First-principles data

We ran DFT (r2SCAN) on SiO2/HfO2 (amorphous, oxide dipole layer with Al/Th = 75/25) (remark: a learned potential made the glass) and found that its shift in threshold voltage is 0.058 V, its thickness added by the inserted layer is 2.25 Å and its formation energy E_f per cation (crystalline oxide reference) is 0.447 eV.
We ran r²SCAN+rVV10 with HSE06 band edges on P63/mmc Zn(0001) on Fm-3m CaO(100) (remark: this method failed a lab check: a barrier's change between two metals on one substrate) and found that its electron Schottky barrier is 2.68 eV and its hole Schottky barrier is 2.63 eV.
We ran r²SCAN+rVV10 with HSE06 band edges on R-3m NaN3(01-12) on P63/mmc InSe(0001) and found that its barrier height for holes going from the film to the substrate is -0.372 eV and its barrier height for electrons going from the substrate to the film is 3.74 eV.
We ran r²SCAN+rVV10 on SnO2(100) [P4_2/mnm] with a Pd7Se2(001) [P2_1/c] overlayer (remark: this method failed a lab check: work of separation) and found that its work of separation is 1.03 J/m2.
We ran r²SCAN+rVV10 on I-42d CdSnAs2(110) on I-42d AgGaTe2(110) and found that its work of separation is 1.07 J/m2, its shortest interfacial contact distance is 2.42 Å and its interfacial dipole shift is -0.0423 eV.
We ran DFT (r2SCAN) on amorphous P0.8Al0.2O2.3 on GaN (remark: a learned potential made the glass) and found that its insulator mass density ρ is 1.95 g/cm^3 and its optical dielectric constant of the insulator is 1.97.
We ran r²SCAN+rVV10 on P63mc CdS(11-20) on P3221 SiO2(01-11) and found that its shortest interfacial contact distance is 2.08 Å.
When the GaP0.5As0.5/ZnSe0.625S0.375 interface (substrate: GaP0.5As0.5(110)) is calculated with HSE06+SOC, the barrier height for holes going from the first layer to the second layer is 0.935 eV, the theoretical bandgap of the first layer is 2.01 eV and the theoretical bandgap of the second layer is 2.62 eV.
When a RuO2(101) [P4_2/mnm]/ZnSb2O6(101) [P4_2/mnm] stack, fit 2 is calculated with r²SCAN+rVV10 with HSE06 band edges (remark: this method failed a lab check: a barrier's change between two metals on one substrate), the electron Schottky barrier is -0.0349 eV and the hole Schottky barrier is 2.85 eV.
We ran r²SCAN+rVV10 with HSE06 band edges on Ir(001) on TiO2-ended SrTiO3(001) (cubic perovskite structure) and found that its electron Schottky barrier is 0.792 eV.
When monolayer GaSe on Nb2CS2 is calculated with r²SCAN+rVV10 with HSE06 band edges (remark: this method failed a lab check: a barrier's change between two contacts, against spectra), the electron Schottky barrier is 2.18 eV and the hole Schottky barrier is 0.809 eV.
When cubic ScHfOsAl (space group No. 216) is calculated with DFT (r2SCAN), the theoretical density is 10.35 g/cm^3, the energy above the convex hull of competing phases is 98 meV/atom, the cohesive energy is 6.05 eV/atom and the density of states at the Fermi energy is 0.10 per eV per atom.
We ran r²SCAN+rVV10 on P42/mnm RuO2(101) on C2/m Ta2Te3(20-1) and found that its work of separation is 0.444 J/m2, its shortest interfacial contact distance is 2.75 Å and its work function of the film minus that of the substrate is 0.496 eV.
When the In0.5Al0.1875Ga0.3125As/AlSb0.4375As0.5625 interface (substrate: InP(001)) is calculated with HSE06+SOC, the barrier height for electrons going from the first layer to the second layer is 0.651 eV, the barrier height for holes going from the first layer to the second layer is -0.0290 eV, the theoretical bandgap of the first layer is 0.931 eV and the theoretical bandgap of the second layer is 1.55 eV.
We ran r²SCAN+rVV10 with HSE06 band edges on KBr(110) [Fm-3m]/BaSiN2(010) [Cmce], fit 2 and found that its barrier height for holes going from the film to the substrate is -3.50 eV and its barrier height for electrons going from the substrate to the film is -2.12 eV.
We ran r²SCAN+rVV10 with HSE06 band edges on a PbFI/ZrSeS van der Waals heterostructure and found that its barrier height for electrons going from the bottom layer to the top layer is 0.666 eV.